First-principles data

| crystal | space group | theory | energy of formation [eV/atom] |
|---|---|---|---|
| Ta₇W | R-3m, No. 166 | DFT-r2SCAN | -0.02 |
| AuMg₃ | P-3c1, No. 165 | DFT-r2SCAN | -0.43 |
| As₂GdK₂O₈Rb | P-3m1, No. 164 | DFT-r2SCAN | -2.20 |
| B₅La₂ | P2₁/c, No. 14 | DFT-r2SCAN | -0.54 |
| Ra₂NpCmO₆ | C2/m, No. 12 | DFT-r2SCAN | -3.30 |
| Ca₂La₂Pd₃ | R-3m, No. 166 | DFT-r2SCAN | -0.65 |
| S₆Ta₃Te₂W | Imm2, No. 44 | r²SCAN+rVV10 | -0.90 |
| Cd₂Ge₂K₂O₇ | P-31m, No. 162 | DFT-r2SCAN | -1.75 |
| Sr2NiBr6 | P21/c | r²SCAN+U+rVV10 | -1.83 |
| Nb2Ni3S8 | Pbam | DFT-r2SCAN | -0.86 |
| Ag₃AlSr₃ | C2/m, No. 12 | DFT-r2SCAN | -0.27 |
| W3Ir5 | Cmmm | DFT-r2SCAN | -0.26 |